Calculated properties

1. InAl5N6 (R3): hybrid DFT (HSE06) computed VBM–CBM gap 4.3 eV
2. trigonal LiNbO$_{3}$: hybrid DFT (HSE06) computed VBM–CBM gap 5.1 eV [experimental value: band gap 4.2 eV (trigonal, single crystal)]
3. W2SiGe3 (C2), on the lattice of Ti2SiGe3: hybrid DFT (HSE06) computed VBM–CBM gap 0.0 eV
4. wurtzite GaN, +3% biaxial (10$\bar{1}$0) strain at constant perpendicular cell length: DFT (r2SCAN) computed VBM–CBM gap 1.8 eV [experimental value: unstrained GaN (hexagonal, P63mc): band gap 3.4 eV]
5. LaCr$_{2}$SiGeC (P4mm, #99): hybrid DFT (HSE06) computed VBM–CBM gap 0.0 eV
6. MgGa2PbN4 (I-42m), on the lattice of MgGa2SnN4: LC-ωPBE computed VBM–CBM gap 6.8 eV
7. Na$_{2}$In$_{2}$S$_{3}$Te (C2, #5): hybrid DFT (HSE06) computed VBM–CBM gap 2.8 eV
8. SrCuAgSiSSe$_{3}$ (P1, #1): M08-SO computed VBM–CBM gap 3.8 eV
9. InAl4P3As2 (I-4m2): DFT-PBEsol computed VBM–CBM gap 1.1 eV
10. Ru$_{2}$Al (P$\bar{3}$m1, #164): DFT (r2SCAN) (remark: not the ground state) computed VBM–CBM gap 0.0 eV
11. Au$_{2}$MgZnAs$_{2}$ (P$\bar{4}$m2, #115): rev-vdW-DF2 computed VBM–CBM gap 0.0 eV
12. InAl$_{3}$As$_{2}$Sb$_{2}$ (R3m, #160): AM05 computed VBM–CBM gap 0.4 eV